DFT results

clean amorphous Al2O3, reaction Hf(NEtMe)4 → Hf(NEtMe)3* + NEtMe* (Hf(NEtMe)4 = tetrakis(ethylmethylamido)hafnium), supercell area 1.11 nm², p_gas = 10 Pa | transition-state theory on rev-vdW-DF2//r²SCAN+rVV10 (remark: this method missed its lab check on sticking probabilities; an unconfirmed saddle; crowded by its periodic images; includes a rearrangement of the surface; one patch of a glass that a learned potential made; with estimated vibrations) | Arrhenius activation energy for reaction from the adsorbed state (250 °C): 1.14 eV | log10 of the forward rate constant from the adsorbed state (s⁻¹) at 250 °C: 3.4 | log10 of forward reaction events per site per second at 250 °C, disregarding the reverse reaction: 3.4
hydroxylated monoclinic ZrO2(-111), with 4.5 bridging OH per nm², carrying the product of O-H* + Ru(EtCp)2 → O-Ru(EtCp)* + EtCpH, reaction Ru(EtCp)* + H2 → RuH(EtCp)* + H* (with that H on an atom that held the fragment), 1.33 nm² cell | r²SCAN+rVV10 (remark: the precursor's own reaction is doubtful) | partial charge of the reacting O atom at the transition state from Bader analysis: -1.25 e | partial charge of the reacting Ru atom at the transition state from Bader analysis: 0.77 e
diamond cubic Si [Fd-3m, cubic], zinc-vacancy pair (Zn_Si–V_Si), charge -1, spin 1/2, about Cs symmetry, nucleus: Zn with 6 Si at 2.72 to 2.78 Å, part of the defect, 2.78 Å from the atom with the most spin | r²SCAN on HSE06 geometries (remark: the isotropic part lacks core polarization) | a_iso(⁶⁷Zn): -44.6 MHz | axial hyperfine parameter b(⁶⁷Zn) (where A∥ = a + 2b): 1.81 MHz
OH-terminated a-MoO3 (4.1 OH/nm²) as a model for molybdenum native oxide, HfCl4 adsorbed on a full inhibitor layer of butylphosphonic acid (bound by BuPO3H2 + OH* → PC4H10O3* + H2O; 3.4 per nm²), less one molecule per cell,, simulation cell cross-section 1.46 nm² | transition-state theory on rev-vdW-DF2//r²SCAN+rVV10 (remark: not checked against measurements; one patch of a glass that a learned potential made; the reference layer relaxed to a lower form; with estimated vibrations) | activation energy for molecular desorption from the Arrhenius equation at 250 °C: 1.02 eV | base-10 logarithm of the rate constant for desorption of the intact molecule in s⁻¹ at 150 °C: 5.6 | base-10 logarithm of the rate constant for desorption of the intact molecule in s⁻¹ at 250 °C: 7.9 | base-10 logarithm of the rate constant for desorption of the intact molecule in s⁻¹ at 350 °C: 9.5
O⁻ + N channel in DEA to gaseous NO | PBE0-D3(BJ)//ωB97X-D3(BJ) (remark: not checked against measurements) | thermodynamic threshold energy at 0 K: 5.15 eV
anatase (TiO2), substitutional aluminum on the titanium site, ground-state configuration in each charge state | HSE (remark: not checked against measurements) | lowest principal value of the elastic dipole tensor for q = -1, EF = E_VBM (positive = expansive): -5.3 eV | median eigenvalue of Pij for q = -1 and EF = Ev (positive = lattice expansion): -3.0 eV | elastic dipole tensor, max. principal value (q = -1, EF at VBM, > 0 for expansion): -3.0 eV
amorphous SiO2 with 4.1 OH per nm², carrying the product of Ru(chd)(CO)3 → Ru(chd)(CO)2* + CO, H2 adsorbed, simulation cell cross-section 1.45 nm² | transition-state theory on ωB97M-V//r²SCAN+rVV10 (remark: not checked against measurements; one patch of a glass that a learned potential made; the precursor's own reaction is doubtful; the slab has a lower form) | base-10 logarithm of the rate constant for desorption of the intact molecule in s⁻¹ at 150 °C: 12.7 | base-10 logarithm of the rate constant for desorption of the intact molecule in s⁻¹ at 250 °C: 12.6 | base-10 logarithm of the rate constant for desorption of the intact molecule in s⁻¹ at 350 °C: 12.4 | base-10 logarithm of the rate constant for desorption of the intact molecule in s⁻¹ at 450 °C: 12.4
SiI4(ads) on clean Ru(0001), coverage 0.99 per nm², reacted: split into Si (on Ru) and 4 × I (on Ru), 4 I-Si bonds opened | r²SCAN+rVV10 (remark: this method missed its lab check) | adsorption energy of the reacted state relative to the gas-phase molecule (negative if exothermic): -8.75 eV